Calculated properties

| Formula | Symmetry | Functional | Formation energy [eV/atom] |
|---|---|---|---|
| Pb5CdSeTe5 | P3m1 | r2SCAN | -0.51 |